Calculated properties

Rb4Re6S13 (space group No. 15); r²SCAN+rVV10; electron density of states mass 3.5 m_e; effective density of conduction states at 300 K 1.6e+20 per cm³; distance to the next conduction band 0.00 eV; hole mass 1.8 m_e; hole density of states mass 2.2 m_e; effective density of valence states at 300 K 8.1e+19 per cm³
Na2CdGeF8 (space group No. 65); r²SCAN shifted to the HSE06 gap; refractive index at 589 nm (along a) 1.43; refractive index at 589 nm (along b) 1.40; refractive index at 589 nm (along c) 1.42
CuZnP (space group R3m); r²SCAN; interband ε2 (3 eV) 20; interband ε2 (5 eV) 8.7
K2CdF4 (space group No. 55); r²SCAN; electron density of states mass 0.60 m_e; effective density of conduction states at 300 K 1.2e+19 per cm³; distance to the next conduction band 0.92 eV; hole mass 11 m_e; hole density of states mass 8.3 m_e; effective density of valence states at 300 K 6e+20 per cm³
AuTiF6 (space group P-1); r²SCAN+U+rVV10; mean Bader basin volume (Au) 18.4 Å³; mean Bader basin volume (Ti) 6.5 Å³; mean Bader basin volume (F) 13.9 Å³
NiAu2AlO6 (space group C2/c); r²SCAN+U; calculated band gap 1.01 eV
Mn2CoSb (space group No. 44); r²SCAN; elastic constant (C44) 54.1 GPa; elastic constant (C55) 41.0 GPa; elastic constant (C66) 73.0 GPa
KNp(SO4)2 (space group No. 2); r²SCAN; net moment 0.33 μB/atom
Tl2BaMoCl8 (space group No. 10); r²SCAN+U+rVV10; calculated band gap 0.48 eV
Mg4Rh5Ga (space group No. 123); r²SCAN; absorption of a small sphere in water (400 to 700 nm) 24 μm²/μm³; absorption of a small sphere in water (700 to 1350 nm) 6.4 μm²/μm³
La3NiGa (space group C2/m); r²SCAN; resistivity times mean free path along worst axis 28.3 ×10⁻¹⁶ Ω m²
Y3Sb5O12 (space group No. 217); HSE; calculated band gap 4.24 eV
Fr4RbHg3F12 (space group No. 229); HSE; calculated band gap 0.00 eV
ScIrF6 (space group No. 148); r²SCAN; cohesive energy with spin-orbit coupling 4.85 eV/atom
CaNpTiO6 (space group No. 163); r²SCAN; volume 13.6 Å³/atom
Zr5CoPb3 (space group No. 193); r²SCAN; mean Bader basin volume (Zr) 17.0 Å³; mean Bader basin volume (Co) 19.5 Å³; mean Bader basin volume (Pb) 30.7 Å³